Compound & Symmetry & Case & Method & Strain-induced change in total energy [meV/atom] & Mean in-plane stress σ$_{∥}$ (positive = tensile) [GPa] \\
\hline
platinum dinitride (PtN$_{2}$) & Pa$\bar{3}$ & biaxially strained by +2.4% in the (001) plane & r2SCAN meta-GGA & 25.62 & 17.11 \\